Calculated properties

r²SCAN predicts that chalcopyrite CuAlSe2 (space group I-42d) (temperature: 600, carriers: holes, doping: 19) has a ratio of the maximum p-type power factor along the best axis to the worst-axis power factor at the same carrier concentration (AMSET, 600 K) of 1.1, a p-type zT_max at 600 K for an assumed κ_lat of 0.56, a deformation potential E_def of the valence band of 0.9 eV, an electronic dielectric constant supplied to AMSET of 7.0, a static permittivity entered in the AMSET transport calculation of 8.9 and a ħω_po of 40 meV. r²SCAN predicts that CuPdSbS3 (space group P212121) (temperature: 600, carriers: holes, doping: 19) has a ratio of the maximum p-type power factor along the best axis to the worst-axis power factor at the same carrier concentration (AMSET, 600 K) of 1.2, a p-type zT_max at 600 K for an assumed κ_lat of 0.66, a deformation potential E_def of the valence band of 2.2 eV and an electronic dielectric constant supplied to AMSET of 17.3. r²SCAN predicts that the Rb-Sn compound RbSn (space group I41/acd) (temperature: 600, carriers: holes, doping: 19) has a ratio of the maximum p-type power factor along the best axis to the worst-axis power factor at the same carrier concentration (AMSET, 600 K) of 1.1, a p-type zT_max at 600 K for an assumed κ_lat of 0.07, a deformation potential E_def of the valence band of 0.7 eV, an electronic dielectric constant supplied to AMSET of 7.7, a static permittivity entered in the AMSET transport calculation of 11.9 and a ħω_po of 10 meV.